Formula, Symmetry, System, Method, Calculated Eg^dir − Eg (with SOC) [eV]
demicheleite-(Cl) (bismuth sulfochloride), -, "gap: HSE06, wavelength: 900, thickness: 500", HSE06 (with PBE's spin-orbit coupling added), 0.08
Tl2PdCl4, P4/mmm, "gap: HSE06, wavelength: 1550, thickness: 500", HSE06 (with PBE's spin-orbit coupling added), 0.79
ordered HgSe₀.₂₅S₀.₇₅, "Pm, monoclinic", "gap: HSE06, wavelength: 589, thickness: 500", HSE06 (with PBE's spin-orbit coupling added), 0.53
CuBiSCl₂, "Cmcm, orthorhombic", "gap: HSE06, wavelength: 1550, thickness: 500", HSE06 (with PBE's spin-orbit coupling added), 0.01
potassium germanium bromide (KGeBr₃), "P2₁3, cubic", "gap: HSE06, wavelength: 589, thickness: 500", HSE06 (with PBE's spin-orbit coupling added), 0.00